Simulation summary

We ran DFT (r2SCAN) on Mg$_2$ZnGeO$_4$ in C2/m, No. 12 and found that its average volume per atom is 10 Å^3/atom. When InAl$_2$As$_3$ in Imm2, No. 44 (+1% uniaxial strain along [001]) is calculated with SevenNet-0 (machine-learned potential), the average volume per atom is 25 Å^3/atom. When K2ZrTaO6 in Fm-3m (+1.5% biaxial strain in the (001) plane) is calculated with DFT-PBEsol, the average volume per atom is 14 Å^3/atom. When SnHg$_2$STe$_2$ in P$\bar{3}$m1, No. 164 is calculated with DFT (r2SCAN), the average volume per atom is 27 Å^3/atom.